First-principles data

- Re₄FeSi₃ (No. 140): GGA-PBEsol formation energy per atom -0.20 eV per atom
- In₂AlBAs₄ (No. 38), boron-site germanium (GeB), 1 in 4: r²SCAN calculated largest spacing between adjacent energy levels near the Fermi level 0.262 eV, calculated E_gap (HOMO-LUMO) 0.000 eV
- ordered Cd₀.₅Hg₀.₅Te (No. 156), tellurium-site bismuth (BiTe) (site 4 of 6), 1 in 24: r2SCAN+D3(BJ) substitutional energy 1.25 eV
- Sr₄SiGeO₈ (No. 22): rigid-ion Morse (force field) isotropic shear modulus μ (Hill approximation) 25.93 GPa, Hill Young's modulus EH 68.98 GPa, highest zone-center phonon frequency of the computed cell 880.0 cm⁻¹, E_mix (ref. Sr₂GeO₄ and Sr₂SiO₄, both Fddd) 2.311 meV/atom, Poisson's ratio (Voigt–Reuss–Hill average) 0.330, aggregate compressional wave velocity VP 4.905 km s⁻¹
- Cd₃HgMg₂O₆ (No. 1): revTPSS (remark: doubtful: it includes the strain energy of another functional's geometry) E_mix (ref. Hg₂MgO₃ and Cd₂MgO₃, both Cmc21) -1.180 meV/atom
- BaCuSe₂ (No. 129): GGA-PBEsol elastic stiffness constant C33 86.69 GPa, elastic stiffness constant C44 16.98 GPa, Poisson's ratio (Voigt–Reuss–Hill average) 0.324, aggregate compressional wave velocity VP 3.620 km s⁻¹, polycrystalline shear wave velocity 1.847 km s⁻¹, elastic-constant Debye temperature TD 212.5 K
- HfW₂MoSi₈ (No. 69), silicon-site aluminum (AlSi) (next to 1 Mo, 5 Si and 4 W), 1 in 16: GGA-PBEsol density of states N(E) averaged over approximately EF ± 0.4 eV 0.315 states/eV per atom
- Ca₅Pd₄Ag (No. 123), (101) surface, 13.7 Å film: r2SCAN+SOC density of states N(E) averaged over approximately EF ± 0.2 eV 0.447 states/eV per atom